Calculated properties

Within r2SCAN+rVV10, the band of the Ge-Si stretch of SiH2 bonded to Cl and Ge (mixed with the motion of the slab's own bonds; one mode per cell) at the reacting site before the step SiH2Cl* → SiH* + HCl(g) (at two bonded surface atoms (Ge-SiH2Cl and Ge-H)) on Si(110) covered with hydrogen except at the reacting site (supercell cross-section 1.3 nm²) (remark: not checked against measurements; this method's intensities are noisy on Si and Ge, and weak ones by twofold or more; less sure, as it couples to atoms that were held) is found to have an absolute IR intensity A per cell (E-field perpendicular to the surface) of 0.0 km/mol.
Within ωB97M-V//ωB97X-D3(BJ), the unimolecular decomposition of FeCl2(CO)(g) to FeCl(CO)(g) and Cl(g) (remark: not checked against measurements) is found to have a BDE(0 K) of 3.74 eV.